Calculated properties

(Sc, Sb) co-doped TiO2 in the α-PbO2 structure (1 Sc and 1 Sb on Ti sites per 16 f.u.) (lowest arrangement found, stress-free) was studied in HSE06 on r2SCAN+rVV10 geometries (remark: the same calculation in r2SCAN+rVV10 missed its lab check; these methods wrongly put other TiO2 phases below rutile; the α-PbO2-type cell's phonons weren't tested), where its energy relative to rutile equals -8.7 meV per formula unit.